a Si vacancy with added 3 H near the interface of HfO2/SiO2 on Si0.75Ge0.25(001) strained to Si (3.1 Å into the Si0.75Ge0.25 from interface 1, the upper (001) face of Si0.75Ge0.25 against SiO2) was studied in r2SCAN (remark: one site in one model; shallow levels aren't counted), where its stable defect charge at E<sub>F</sub> − E<sub>V</sub> = 0, with E<sub>V</sub> that of Si<sub>0.75</sub>Ge<sub>0.25</sub> equals 0.00 e and its lowest-energy charge state with the Fermi level at the Si<sub>0.75</sub>Ge<sub>0.25</sub> CBM equals -1 e.